Simulation summary

Ca2NiRuSi2 in P-4m2 by DFT-r2SCAN -> Im ε_inter at ħω = 3 eV 9.2, Im ε_inter at ħω = 5 eV 6.2